First-principles data

| formula | system | method | remark | thermodynamic charge-state transition energy (+3/+2) measured from the valence band top of amorphous HfO2 [eV] |
|---|---|---|---|---|
| oxygen vacancy with incorporated chlorine near the interface between amorphous HfO2 and the amorphous SiO2 beneath it | a-HfO2 side of interface 1, d = 5.5 Å | TASK | one site in one model; a metastable level in HSE06; the glass itself may hold the carrier; includes a wider rearrangement of the stack; the same calculation in HSE06 missed its lab check | 0.00 |